Calculated properties

Task: estimate the HSE06-D3(BJ)//r2SCAN+rVV10 result for the reaction O-H* + Al(iBu)3 → O-Al(iBu)2* + isobutane (first ligand exchange) on hydroxylated α-Al2O3(0001) (15.3 bridging OH nm⁻²) (slab area 1.37 nm² per cell) (remark: r2SCAN+rVV10 missed its lab check on barriers).
Answer: reaction barrier with respect to the adsorbed initial state 0.85 eV, energy of the transition state with respect to the infinitely separated reactants -1.10 eV, backward activation energy from the adsorbed product complex 2.37 eV and overall barrier height including desorption, max(E_j − E_i) over all states i and later states j 0.85 eV

Q: What does rev-vdW-DF2//r2SCAN+rVV10 give for the etch step (*Ge)2(*GeH)Ge(OH) + HF(g) → (*Ge)2GeF(OH) + *GeH2 (HF breaking the Ge-Ge dimer bond) on Ge(100)-(2×1), with one OH and one H on each dimer, and every OH on the same side of the row (at the Ge that starts bonded to O at 1.80, Ge at 2.44, Ge at 2.45 and Ge at 2.51 Å, whose 2.51 Å bond breaks, 1.28 nm² cell) (remark: r2SCAN+rVV10 missed its lab check on barriers)?
A: The activation energy E_a with respect to the adsorbed reactant state is 1.60 eV, the E_TS (relative to separated reactants) is 0.81 eV and the reverse barrier height is 1.27 eV.

Q: What does rev-vdW-DF2//r2SCAN+rVV10 give for the reaction N-H* + WF6 → N-WF5* + HF (first ligand exchange) on (10-10)-oriented beta-Si3N4 with surface concentrations of 4.5 NH2/nm2 and 4.5 NH/nm2 (slab area 1.32 nm² per cell) (remark: r2SCAN+rVV10 missed its lab check on barriers; other bonds change too)?
A: The reaction barrier with respect to the adsorbed initial state is 0.83 eV, the energy of the transition state with respect to the infinitely separated reactants is -0.20 eV, the backward activation energy from the adsorbed product complex is 1.07 eV and the overall barrier height including desorption, max(E_j − E_i) over all states i and later states j is 0.83 eV.

Q: What does rev-vdW-DF2//r2SCAN+rVV10 give for the reaction OH* + H* → H2O(g) (recombinative desorption) at an adatom and the nearest rest atom (N-H and In-OH) on otherwise H-covered InN(0001)-2×2 with N adatoms (1.30 nm² cell) (remark: r2SCAN+rVV10 missed its lab check on barriers; a structure isn't fully relaxed; no saddle was found)?
A: The activation energy barrier (E_a) is 2.83 eV.